{"formula": "MgV₂O₆ (magnesium vanadium oxide)", "sg": "C2/m", "case": "at 4 GPa", "xc": "DD-r²SCANH", "computed band gap [eV]": 4.3}
{"formula": "Cu2Pt3", "sg": "P-3m1", "xc": "optB88-vdW", "density of states within about 0.2 eV of the Fermi level [states/eV per atom]": 1.389}
{"formula": "NbNi intermetallic", "sg": "P4/mmm", "xc": "PBEsol", "remark": "without LO-TO splitting", "highest zone-center phonon frequency [cm⁻¹]": 241}
{"formula": "BaAuSi (barium gold silicide)", "sg": "P6̄m2", "xc": "optPBE-vdW", "volume [Å³ per atom]": 28}
{"formula": "BaCa3S4", "sg": "P4/mmm", "xc": "PBEsol", "elastic constant C33 [GPa]": 125.7, "elastic constant C44 [GPa]": 26.38, "Poisson's ratio (Hill average)": 0.243, "longitudinal speed of sound in a polycrystal [km/s]": 5.627, "transverse speed of sound in a polycrystal [km/s]": 3.277, "elastic Debye temperature [K]": 369.6}
{"formula": "MgHgS2", "sg": "Pmn21", "xc": "PET-OMAD-S (machine-learned potential)", "elastic Debye temperature [K]": 208.0}
{"formula": "Cr₃Rh intermetallic", "sg": "Pm3̄m", "xc": "HSE12", "remark": "without LO-TO splitting", "highest zone-center phonon frequency [cm⁻¹]": 312}
{"formula": "WRu₃ intermetallic", "sg": "P6₃/mmc", "case": "on the lattice of TaRu3", "xc": "HSE06", "lowest optical phonon at the zone centre (negative if imaginary) [cm⁻¹]": 28.57}